DFT results

ZrAl2BaO6 in I-42m
functional: revPBE
remark: doubtful: it includes the strain energy of another functional's geometry
formation enthalpy: -2.8 eV/atom

PbSi3C3Sn in P3m1
functional: rev-vdW-DF2
formation enthalpy: 0.0 eV/atom

ZnCaNI in R3m
functional: PET-MAD-S 1.6+D3(BJ) (machine-learned potential)
formation enthalpy: -0.8 eV/atom

Zr2GeSiO8 in Pmmm
functional: DFT (PBE)
formation enthalpy: -2.5 eV/atom

MoY2GdB7 in Cmcm
functional: PBE+U
formation enthalpy: -0.6 eV/atom

Nb6ZrN7 in R-3m
functional: PET-OMat-S (machine-learned potential)
formation enthalpy: -1.0 eV/atom

Ag2CaNI in P4/mmm
functional: optB86b-vdW
formation enthalpy: -0.4 eV/atom

AgCu2Sn in R3m
functional: DFT (PBE)
remark: doubtful: it includes the strain energy of another functional's geometry
formation enthalpy: 0.1 eV/atom

Al2TeSe in P3m1
functional: DFT (r2SCAN)
remark: doubtful: it includes the strain energy of another functional's geometry
formation enthalpy: -0.6 eV/atom

AgLiO in F-43m
functional: DFT (PBEsol)
formation enthalpy: -0.7 eV/atom

Al8P7N in R3m
functional: MACE-MPA-0 (machine-learned potential)
formation enthalpy: -0.6 eV/atom

Na2Ge2Cl3Br3 in P-4m2
functional: SevenNet-l3i5 (machine-learned potential)
formation enthalpy: -1.0 eV/atom

GaInPAs in I2_12_12_1
functional: DFT (PBE)
formation enthalpy: -0.3 eV/atom

Nb8C5 in R-3m
functional: DFT (r2SCAN)
formation enthalpy: -0.6 eV/atom

Hf4AlGa in P4/mcc
functional: DFT (PBEsol)
formation enthalpy: -0.3 eV/atom

HgCd3Mg2Te6 in Cm
functional: MACE-MPA-0 (machine-learned potential)
formation enthalpy: -0.6 eV/atom

Sn4S3Se5 in Cm
functional: PBEsol+D3
remark: doubtful: it includes the strain energy of another functional's geometry
formation enthalpy: -0.4 eV/atom

IrWO4 in P-6m2
functional: PBE+D3(BJ)
formation enthalpy: -0.8 eV/atom

SnPb6AlZr10 in P-31m
functional: TPSS
formation enthalpy: -0.4 eV/atom

Al2GaScO6 in Cm
functional: MACE-MPA-0 (machine-learned potential)
formation enthalpy: -2.9 eV/atom

MgSnGe2N4 in Cm
functional: vdW-DF
remark: doubtful: it includes the strain energy of another functional's geometry
formation enthalpy: -0.1 eV/atom

SnSi2Ge3 in I-4m2
functional: DFT (PBE)
remark: doubtful: it includes the strain energy of another functional's geometry
formation enthalpy: 0.1 eV/atom

GaInSe2 in P4/mmm
functional: PET-OMAD-S (machine-learned potential)
formation enthalpy: -0.4 eV/atom

InScO3 in R3c
functional: SCAN
remark: doubtful: it includes the strain energy of another functional's geometry
formation enthalpy: -2.9 eV/atom

Au2O3Cl in R-3m
functional: WC
formation enthalpy: 0.1 eV/atom

In3Ag5O4 in C2/m
functional: DFT (r2SCAN)
remark: doubtful: it includes the strain energy of another functional's geometry
formation enthalpy: -0.3 eV/atom

Cd2MgS2Se in P3m1
functional: PBE+D3(BJ)
formation enthalpy: -0.9 eV/atom

Rh3Se8 in R-3
functional: PW91
remark: doubtful: it includes the strain energy of another functional's geometry
formation enthalpy: -0.4 eV/atom

KP2 in Fd-3m
functional: TPSS
remark: doubtful
formation enthalpy: 0.1 eV/atom

Al2SeS in Cm
functional: PBEsol+D3(BJ)
formation enthalpy: -0.8 eV/atom

InGaTe3 in R32
functional: r2SCAN+D3(BJ)-ATM
formation enthalpy: -0.2 eV/atom

Sc2Y2AlN5 in C2/m
functional: DFT (PBEsol)
formation enthalpy: -1.7 eV/atom